Formula	Symmetry	Case	Theory	Remark	Result
ScAgSe2	P212121	(100) surface, 9.9 Å film	HSE06	-	calculated band gap 1.86 eV
hexagonal Ta3TeI7	P63mc, no. 186	-	HISS+SOC	-	calculated min. direct gap 1.370 eV; hole effective mass (harmonic mean over directions) 1.306 m₀
orthorhombic samarium sesquisulfide(001) surface	Pnma, no. 62	7.5 Å thick	PBEsol	-	mean nearest-neighbor separation 2.704 Å; height difference between the highest and lowest nuclei in the film 5.866 Å; separation of the closest pair of atoms 2.656 Å
Sc2ZnAl3	Pmm2	neutral Sc vacancy (next to 10 Al, 2 Sc and 2 Zn), 36-atom cell, from the pure elements	r2SCAN	-	ΔEf 3.04 eV
rhombohedral indium(II) sulfide	R-3m, no. 166	ultrathin sheet, 2 ML	rVV10	-	hole effective mass (harmonic mean over directions) 2.730 m₀
L12 Pt3Ag	Pm-3m, no. 221	Pd dopant on a Pt site, 1/24 substitution	r2SCAN	-	electronic DOS in a window of about ±0.4 eV centered on the Fermi energy 0.808 states/eV per atom
Pd3Sn2S2	I213	N substituting for S, 1 in 8	r2SCAN	-	energy of substitution 2.16 eV
monoclinic TaNb6Mo2(100) surface	C2/m, no. 12	9.7 Å thick	HSE06	doubtful: it includes the strain energy of another functional's geometry	surface energy γ 2.99 J/m2